Calculated properties

Compound, Space group, Case, Functional, Remark, Result
"hydroxylated wurtzite-phase ZnO(0001) surface, with 5.6 bridging OH per nm²", -, "reaction O-ZnCl* + H2O → O-Zn(OH)* + HCl (co-reactant's ligand exchange; following O-H* + ZnCl2 → O-ZnCl* + HCl; the grafted Zn is bonded to one O and one OH of the surface), 1.08 nm² cell", RPBE//r2SCAN+rVV10, not checked against measurements; other bonds change too; the polar slab has an unscreened field; the reference surface relaxed to a lower form; the surface rearranged as it relaxed, "final-state energy with the by-product desorbed, referenced to the isolated reactants 1.00 eV"
amorphous In-Ga-Zn oxide (In:Ga:Zn = 1:2:1), -, "In atom (bonded to 6 O; 2.66 Å from the defect) at an O vacancy with two H 2.2 and 4.7 Å away (charge +2; as one H on metal and a hydroxyl; the missing O was bonded to 2 In, 1 Ga and 1 Zn; the metals nearest to the vacant site are Zn at 2.0 Å, Ga at 2.1 Å, In at 2.5 Å, In at 2.9 Å and Ga at 3.2 Å)", r²SCAN, "not checked against measurements; a learned potential made the glass; without the cell's charged background, about 0.2 eV higher per unit of positive charge; with the core hole its sign may differ", "In 1s binding energy shift without final-state effects, relative to the In average in the defect-free film -0.23 eV; change in the atom's initial-state In 1s binding energy on introducing the defect 0.72 eV"
H2O* decomposition to OH* + H* over Mo(110) in the presence of coadsorbed ethylcyclopentadienyl (EtCp) at 2.3 nm⁻², -, 1.75 nm² cell, r2SCAN+rVV10//rev-vdW-DF2, the same calculation in rev-vdW-DF2 missed its lab check on clean surfaces' barriers; the clean surface's cell may differ in width, "transition-state destabilisation relative to the clean surface, both energies referenced to the gas (positive = less stable) 0.16 eV"
Al(CH3) at Al-terminated TiAl(110) (γ phase) precovered by 11.0 C per nm², -, 1.37 nm² cell, RPBE//rev-vdW-DF2, the same calculation in rev-vdW-DF2 missed its lab check on clean surfaces; the surface itself rearranges; the layer rearranges into a lower form than its reference; may include a further rebuilding of the surface, "reaction energy of formation from solid aluminum, gaseous CH4 and gaseous H2 -0.68 eV; E_ads − E_ads(clean surface), positive if weaker -0.65 eV"
product complex of the gas-phase protolysis MoH2(EtCp)2 + N2H4 → MoH2(NH2NH)(EtCp) + EtCpH, -, singlet; EtCpH: 1-ethylcyclopentadiene, PBE0-D3(BJ)//ωB97X-D3(BJ), not checked against measurements, ΔH(298 K) relative to separated reactants 86.9 kJ mol⁻¹
Zn2SnO4, P4122, Sc on Sn's site, DD-RSH-CAM, -, "d_min(Sc–O), q = +1 2.02 Å; displacement of Sc from the lattice site in charge state +1 0.24 Å; d_min(Sc–O), q = -1 2.03 Å; displacement of Sc from the lattice site in charge state -1 0.05 Å"
bare Ni(111), -, "ordered monolayer of the thiol C11H25NS (R-SH → RS* + ½ H2, R = 11-aminoundecyl), 3.85 molecules per nm², 1 per cell", optB88-vdW on rev-vdW-DF2 geometries, not checked against measurements; uncertain by about 0.2 μB, adsorption-induced change in the spin magnetic moment of the ferromagnetic slab -0.3 μB per molecule
Cu diffusion along the Σ3(111)[1-10] symmetric tilt GB in fcc Rh, -, -, PBEsol, the same calculation in r2SCAN missed its lab check, segregation energy referenced to the solute's lowest-energy site in bulk Rh (negative values favor segregation) -0.11 eV
hydroxylated hexagonal La2O3(0001) (10.0 OH/nm²), -, "surface O atom (bonded to 3 La, and to Al of the adsorbate; 0.3 Å below the adsorbate-free surface's top heavy atom; one of 2 alike) beside the adsorbed product of the step O-H* + O-AlMe(OiPr)* → (O)2Al(OiPr)* + CH4 (earlier: AlMe2(OiPr) monomer binds at O-H and loses Me as CH4), coverage 0.83 per nm²", r2SCAN on r2SCAN+rVV10 geometries, "one of several forms of this termination; the surface is metastable, as it has a lower form; the product may have lower forms", Q_Bader of O (ground state) -1.51 e; full span of initial-state O 1s XPS shifts within the set of like atoms (highest − lowest) 0.10 eV
W diffusion along the Σ3(112)[1-10] symmetric tilt GB in fcc Ir, -, -, RPBE, the same calculation in r2SCAN missed its lab check, "Ea along [1-10], with any defect formation energy included 3.27 eV; Ea along [11-1], with any defect formation energy included 3.39 eV; minimum activation energy over directions, referenced to bulk diffusion -1.31 eV; difference between grain-boundary and bulk activation energies plus segregation energy (lowest-barrier direction) -1.36 eV"
"SiC (polytype 4H, P63mc) with 7.6×10²⁰ cm⁻³ of In impurities at 1.56% occupancy of the Si sublattice", -, "periodic array of neutral dopants, site beside 4 C (hexagonal), at the undoped r2SCAN lattice, site symmetry 3m, no spin-orbit coupling", HSE06 on r2SCAN geometries, "not checked against measurements; another form is close in energy, and other methods may prefer it; its carriers are neither clearly free nor bound", "CBM shift upon doping, with host-core alignment 0.048 eV; fraction of spectral weight preserved at the conduction band edge 98 %; In contribution to the conduction band minimum 0.9 %; minority-minus-majority spin splitting of the conduction band minimum (CBM) 0.005 eV"
MoP, P-6m2, "bound F–vacancy pair, with the vacancy on the P site,, F next to 6 Mo and 1 P", PBEsol on rescaled r2SCAN geometries, not checked against measurements, "ZPE-uncorrected E_bind(F_i–vacancy) with attraction taken as positive 2.97 eV; vacancy trap binding energy for the fluorine interstitial (attraction positive, r2SCAN ZPVE included) 3.01 eV"